Q: What does HSE06 give for UCd2F8 in No. 121?
A: The calculated minimum vertical gap between the valence and conduction bands is 3.36 eV.